DFT results

According to HSE06+rVV10 on r2SCAN+rVV10 geometries, isolated Ni atom on substrate-free 1H-WSe2 single layer with a same-side Se vacancy pair on nearest-neighbour sites of the upper face (where it lands from above, in a periodic sheet of 79 atoms) has a highest occupied level relative to vacuum on the atom side of -5.52 eV and a bottom empty electronic level, measured from the vacuum level on the side where the atom sits of -3.98 eV.
According to r2SCAN+rVV10, lone tantalum atom on a free-standing one-layer GaS membrane with one missing S atom in the top face (where it lands from above, in a periodic sheet of 63 atoms) has a highest occupied level relative to vacuum on the atom side of -5.43 eV and a bottom empty electronic level, measured from the vacuum level on the side where the atom sits of -4.07 eV.
At the r2SCAN+rVV10 level, single Bi atom on free-standing monolayer 1H-WS2 with a single W vacancy (where it lands, in a periodic sheet of 80 atoms) shows a highest occupied level relative to vacuum on the atom side of -4.99 eV and a bottom empty electronic level, measured from the vacuum level on the side where the atom sits of -4.46 eV.
At the HSE06+rVV10 on r2SCAN+rVV10 geometries level, one Nb atom on free-standing monolayer 1T-PtSe2 with one Se vacancy in the upper face (where it lands from above, in a periodic sheet of 47 atoms) shows a highest occupied level relative to vacuum on the atom side of -5.88 eV and a bottom empty electronic level, measured from the vacuum level on the side where the atom sits of -4.07 eV.
According to r2SCAN+rVV10, one Mg atom on a substrate-free 1T-HfSe2 single layer with an isolated Se vacancy in the upper atomic plane of Se (where it lands from above, in a periodic sheet of 47 atoms) (remark: the spin state depends on the k-mesh) has a highest occupied level relative to vacuum on the atom side of -4.66 eV and a bottom empty electronic level, measured from the vacuum level on the side where the atom sits of -4.59 eV.
At the r2SCAN+rVV10 level, single Re atom on a pristine 2D GaS sheet, one monolayer thick and freestanding (where it lands, in a periodic sheet of 64 atoms) shows a highest occupied level relative to vacuum on the atom side of -4.30 eV and a bottom empty electronic level, measured from the vacuum level on the side where the atom sits of -3.76 eV.
According to r2SCAN+rVV10, one Ru atom on free-standing pristine monolayer 1H-MoS2, at 6% biaxial tension (where it lands, in a periodic sheet of 81 atoms) has a highest occupied level relative to vacuum on the atom side of -5.30 eV and a bottom empty electronic level, measured from the vacuum level on the side where the atom sits of -5.00 eV.
According to r2SCAN+rVV10, single W atom on free-standing ML 1H-MoS2 with a pair of nearest-neighbour vacant S columns (where it lands, in a periodic sheet of 77 atoms) has a highest occupied level relative to vacuum on the atom side of -5.50 eV and a bottom empty electronic level, measured from the vacuum level on the side where the atom sits of -4.74 eV.
At the r2SCAN+rVV10 level, free-standing pristine monolayer 1H-MoSe2 shows an E_HOMO − E_vac of -5.58 eV and an ε_LUMO relative to E_vac of -4.01 eV.
At the r2SCAN+rVV10 level, Ta adatom on free-standing 1L 1H-MoS2 with a MoS6 nanopore (one Mo and all six S bonded to it absent) (where it lands, in a periodic sheet of 74 atoms) shows a highest occupied level relative to vacuum on the atom side of -5.84 eV and a bottom empty electronic level, measured from the vacuum level on the side where the atom sits of -5.75 eV.
At the r2SCAN+rVV10 level, single V atom on Se-deficient freestanding monolayer 1T-HfSe2, with a closest pair of Se atoms removed from the top and bottom surfaces (where it lands, in a periodic sheet of 46 atoms) (remark: the spin state depends on the k-mesh) shows a highest occupied level relative to vacuum on the atom side of -4.73 eV and a bottom empty electronic level, measured from the vacuum level on the side where the atom sits of -4.59 eV.
At the r2SCAN+rVV10 level, single Re atom on free-standing monolayer 1H-MoSe2 with a single Mo vacancy (where it lands, in a periodic sheet of 80 atoms) shows a highest occupied level relative to vacuum on the atom side of -4.24 eV and a bottom empty electronic level, measured from the vacuum level on the side where the atom sits of -4.02 eV.
At the r2SCAN+rVV10 level, one Y atom on free-standing monolayer 1H-WS2 with a vacancy of one W and three of its S neighbours (cut from the upper face) (where it lands from above, in a periodic sheet of 77 atoms) shows a highest occupied level relative to vacuum on the atom side of -5.36 eV and a bottom empty electronic level, measured from the vacuum level on the side where the atom sits of -5.00 eV.
According to r2SCAN+rVV10, individual Ru atom on a substrate-free, vacancy-free h-BN single layer (where it lands, in a periodic sheet of 72 atoms) has a highest occupied level relative to vacuum on the atom side of -4.10 eV and a bottom empty electronic level, measured from the vacuum level on the side where the atom sits of -2.73 eV.
At the HSE06+rVV10 on r2SCAN+rVV10 geometries level, isolated Bi atom on substrate-free 1H-MoS2 single layer with a same-side S vacancy pair on nearest-neighbour sites of the upper face (where it lands from above, in a periodic sheet of 79 atoms) shows a highest occupied level relative to vacuum on the atom side of -6.06 eV and a bottom empty electronic level, measured from the vacuum level on the side where the atom sits of -5.30 eV.
At the r2SCAN+rVV10 level, single Ni atom on freestanding h-BN monolayer with a 21.8° tilt grain boundary of pentagon-heptagon (5-7) pairs containing B-B bonds (where it lands from above, in a periodic sheet of 96 atoms) (remark: the cell has a second, opposite boundary) shows a highest occupied level relative to vacuum on the atom side of -4.05 eV and a bottom empty electronic level, measured from the vacuum level on the side where the atom sits of -2.63 eV.